Simulation summary

formula & space group & theory & volume after relaxation with a machine-learning interatomic potential instead of DFT [A^3/atom] & E_f (MLIP energy and geometry, not DFT-relaxed) [eV/atom] & energy relative to competing phases from a machine-learning potential, on a geometry optimized with the potential but not with DFT [meV atom⁻¹] \\
\hline
Ba6ReIn3P8 & P1 & a learned potential, on a structure that the potential relaxed and DFT didn't & 28.52 & -0.835 & 126 \\